First-principles data

When delta-Al<sub>3</sub>Ni<sub>2</sub> (+2.25% shear strain between [1-100] and [0001]) is calculated with rMS-RPBEl, the DOS near E<sub>F</sub> (about ±0.2 eV) is 0.262 states/eV per atom, the strain energy is 1.927 meV atom⁻¹ and the τ<sub>shear</sub> is 2.057 GPa. When CoPt<sub>4</sub>Ni<sub>3</sub> (I4/mmm, tetragonal) is calculated with TPSS, the DOS near E<sub>F</sub> (about ±0.2 eV) is 1.212 states/eV per atom, the spin polarisation of the electronic states near the Fermi level is -60.65 % and the maximum atom-resolved spin moment is 1.944 Bohr magnetons. We ran HSE06 on Ta<sub>2</sub>CrRu (P4/mmm, tetragonal) and found that its DOS near E<sub>F</sub> (about ±0.2 eV) is 0.198 states/eV per atom, its Fermi velocity averaged over the Fermi surface is 5.598 10⁵ m/s, its modulus of rigidity (Hill average) is 131.1 GPa, its VRH Young's modulus is 337.8 GPa, its second-order elastic constant C<sub>11</sub> is 519.5 GPa and its second-order elastic constant C<sub>12</sub> is 137.7 GPa. When CoMn3 (P4/nmm) is calculated with PBEsol (remark: doubtful), the DOS near E<sub>F</sub> (about ±0.2 eV) is 1.366 states/eV per atom, the spin polarisation of the electronic states near the Fermi level is -13.95 %, the maximum atom-resolved spin moment is 0.706 Bohr magnetons, the magnetocrystalline anisotropy energy (positive for an easy axis) is 0.022 meV atom⁻¹, the magneto-crystalline anisotropy energy (MAE) per volume (positive values favour an easy axis) is 0.338 MJ/m³ and the orbital moment of the most magnetic element is 0.007 Bohr magnetons. We ran LDA on Ag<sub>2</sub>NiAu (P4/mmm, tetragonal) (at 3 GPa) (remark: doubtful: the average over energy may be far from the value at the Fermi level itself, and can even change the other way) and found that its DOS near E<sub>F</sub> (about ±0.2 eV) is 0.569 states/eV per atom. We ran PBEsol on PbHgTe<sub>2</sub> (P4/mmm, tetragonal) and found that its DOS near E<sub>F</sub> (about ±0.2 eV) is 0.567 states/eV per atom. We ran SOGGA11 on ordered Sc<sub>3</sub>Hf<sub>0.5</sub>Zr<sub>0.5</sub> (Pmm2, orthorhombic) and found that its DOS near E<sub>F</sub> (about ±0.2 eV) is 1.724 states/eV per atom. When MgScPdNi (F-43m, cubic) is calculated with WC, the DOS near E<sub>F</sub> (about ±0.2 eV) is 0.637 states/eV per atom, the Fermi velocity averaged over the Fermi surface is 5.447 10⁵ m/s and the second-order elastic constant C<sub>12</sub> is 95.80 GPa. We ran r2SCAN+D3(BJ) on TiMoS2Se2 (P3m1) (+1.5% uniaxial strain along [11-20]) and found that its DOS near E<sub>F</sub> (about ±0.2 eV) is 0.260 states/eV per atom, its strain energy is 2.131 meV atom⁻¹ and its applied uniaxial stress (σ > 0 for tension) is 2.231 GPa. We ran LDA on LuZr<sub>4</sub>In (Cmmm, orthorhombic) and found that its DOS near E<sub>F</sub> (about ±0.2 eV) is 1.141 states/eV per atom. When cubic ZrC is calculated with LDA, the DOS near E<sub>F</sub> (about ±0.2 eV) is 0.152 states/eV per atom, the Fermi velocity averaged over the Fermi surface is 5.570 10⁵ m/s, the modulus of rigidity (Hill average) is 175.9 GPa, the VRH Young's modulus is 426.5 GPa, the second-order elastic constant C<sub>11</sub> is 521.8 GPa and the second-order elastic constant C<sub>12</sub> is 109.2 GPa. Experimentally, it has a shear modulus of 168 GPa (average shear modulus), a Young's modulus of 388 GPa (cubic, NaCl-type), a C11 of 472 GPa (single crystal, 298 K, carbon-deficient, ZrC0.89 to ZrC0.94) and a C12 of 98.7 GPa (rock salt, single crystal). When Pt<sub>2</sub>Cu<sub>3</sub>Al<sub>2</sub> (R3m, rhombohedral) is calculated with PBEsol, the DOS near E<sub>F</sub> (about ±0.2 eV) is 0.424 states/eV per atom. We ran LDA on InSnSb (I4mm) and found that its DOS near E<sub>F</sub> (about ±0.2 eV) is 0.541 states/eV per atom and its Fermi velocity averaged over the Fermi surface is 10.36 10⁵ m/s. When Ta<sub>2</sub>Ni (I4/mmm, tetragonal) is calculated with HSE06, the DOS near E<sub>F</sub> (about ±0.2 eV) is 0.691 states/eV per atom and the Fermi velocity averaged over the Fermi surface is 5.858 10⁵ m/s. When Ag<sub>2</sub>SnSbSe<sub>4</sub> (P2/m, monoclinic) is calculated with r2SCAN, the DOS near E<sub>F</sub> (about ±0.2 eV) is 0.210 states/eV per atom. When BaAu<sub>3</sub>Si (P4/nmm, tetragonal) is calculated with PBEsol+SOC, the DOS near E<sub>F</sub> (about ±0.2 eV) is 0.496 states/eV per atom. We ran r2SCAN on Sb<sub>2</sub>B<sub>3</sub>N<sub>5</sub> (I-4m2, tetragonal) and found that its DOS near E<sub>F</sub> (about ±0.2 eV) is 0.120 states/eV per atom. We ran EV93 on TaW<sub>3</sub> (Immm, orthorhombic) (-3% biaxial strain in the (100) plane) and found that its DOS near E<sub>F</sub> (about ±0.2 eV) is 0.376 states/eV per atom and its Fermi velocity averaged over the Fermi surface is 7.674 10⁵ m/s. We ran LDA on FeCo<sub>2</sub>Rh (I-4m2, tetragonal) and found that its DOS near E<sub>F</sub> (about ±0.2 eV) is 1.738 states/eV per atom, its Fermi velocity averaged over the Fermi surface is 2.471 10⁵ m/s, its spin polarisation of the electronic states near the Fermi level is 16.54 % and its maximum atom-resolved spin moment is 1.692 Bohr magnetons. We ran r2SCAN on CoAu<sub>5</sub>In<sub>2</sub>Bi<sub>2</sub> (P3m1, trigonal) (at 0.5 GPa) (remark: doubtful) and found that its DOS near E<sub>F</sub> (about ±0.2 eV) is 0.420 states/eV per atom. When SnSi<sub>8</sub>C (R3m, rhombohedral) (at 6 GPa) is calculated with r2SCAN, the DOS near E<sub>F</sub> (about ±0.2 eV) is 0.128 states/eV per atom. When TiNi<sub>6</sub>Ga (P4/mmm, tetragonal) is calculated with PBEsol, the DOS near E<sub>F</sub> (about ±0.2 eV) is 0.783 states/eV per atom. We ran r2SCAN on PdAuAg<sub>2</sub>In<sub>6</sub> (P2, monoclinic) (remark: doubtful: the k-mesh, or the interpolation on it, may be too coarse) and found that its DOS near E<sub>F</sub> (about ±0.2 eV) is 0.340 states/eV per atom. When Nb<sub>3</sub>V (Cmcm, orthorhombic) is calculated with r2SCAN, the DOS near E<sub>F</sub> (about ±0.2 eV) is 1.420 states/eV per atom. We ran HSE06 on Ti<sub>2</sub>Ru<sub>5</sub> (R-3m, rhombohedral) and found that its DOS near E<sub>F</sub> (about ±0.2 eV) is 0.739 states/eV per atom. When VTe<sub>2</sub> (Pnnm, orthorhombic) is calculated with PBEsol (remark: not the ground state), the DOS near E<sub>F</sub> (about ±0.2 eV) is 0.665 states/eV per atom and the maximum atom-resolved spin moment is 0.812 Bohr magnetons. When ZrPoTe (P6<sub>3</sub>mc, hexagonal) is calculated with LDA (VWN), the DOS near E<sub>F</sub> (about ±0.2 eV) is 0.375 states/eV per atom. When Fe<sub>2</sub>Mn<sub>3</sub>Pt (P-3m1, trigonal) is calculated with revTPSS, the DOS near E<sub>F</sub> (about ±0.2 eV) is 0.698 states/eV per atom, the spin polarisation of the electronic states near the Fermi level is 78.68 % and the maximum atom-resolved spin moment is 2.847 Bohr magnetons. We ran HSE06 on PtPdGe<sub>2</sub> (Pmn2<sub>1</sub>, orthorhombic) (+1.5% biaxial strain in the (001) plane, other dimensions held) and found that its DOS near E<sub>F</sub> (about ±0.2 eV) is 0.238 states/eV per atom, its strain energy is 7.488 meV atom⁻¹ and its avg. in-plane stress (+ = tension) is 4.720 GPa. When CrPd<sub>2</sub>Ag (P4/mmm, tetragonal) (at 16 GPa) is calculated with PBEsol+SOC, the DOS near E<sub>F</sub> (about ±0.2 eV) is 0.734 states/eV per atom, the maximum atom-resolved spin moment is 3.045 Bohr magnetons and the largest magnitude of the atomic orbital moment μ<sub>L</sub> is 0.014 Bohr magnetons. We ran vdW-DF-cx on Ni5GaSe2 (I4/mmm) (-3% biaxial strain in the (001) plane) and found that its DOS near E<sub>F</sub> (about ±0.2 eV) is 0.474 states/eV per atom. We ran PBEsol on RuPt (Pm-3m, cubic) and found that its DOS near E<sub>F</sub> (about ±0.2 eV) is 1.425 states/eV per atom and its Fermi velocity averaged over the Fermi surface is 3.987 10⁵ m/s.